Computed values

At the r²SCAN+rVV10 level, a neutral Y vacancy in Y2Fe2CSi2 (space group C2/m) (28-atom cell, from the pure elements) shows a defect formation energy of 4.73 eV.